Simulation summary

compound, system, method, remark, bond length F-W [Å], height above the adsorbate-free surface's top heavy atom [Å]
uncovered (0001) face of cobalt, "F atom (bonded to W) of intact adsorbed WF6, coverage 1.19 per nm²", r2SCAN+rVV10, "partly dissociated, with a bond stretched by over 18%", 1.87, 3.8